Simulation summary

crystal & symmetry & functional & net spin moment [μ_B/atom] \\
\hline
orthorhombic intermetallic La2Rh3 & #64 & DFT-r2SCAN & 0.00 \\
rhombohedral lanthanum nickel hydride (LaNiH6) & #166 & DFT-r2SCAN & 0.00 \\
orthorhombic mercury(I) molybdate & #23 & r²SCAN+D4 & 0.00 \\
tetragonal rhenium(VI) oxide & #141 & DFT-r2SCAN & 0.00 \\